At the HSEsol level, GeSe2 (P42/nmc) shows a calculated smallest direct band-gap energy Eg,dir of 1.24 eV and a calculated density of 5.01 g/cc. When GeSe2 (P21/c) is measured, the band gap is 2.5 eV (crystalline). When GeSe2 (amorphous) is measured, the density is 4.16 g/cm³ (293 K).

According to r2SCAN, AlGaF6 (#74) has an E_form of -3.37 eV atom⁻¹.